DFT results

* Sn7Ge4C (space group P3m1): PET-OMat-S (machine-learned potential) formation energy from the elements 0.4 eV per atom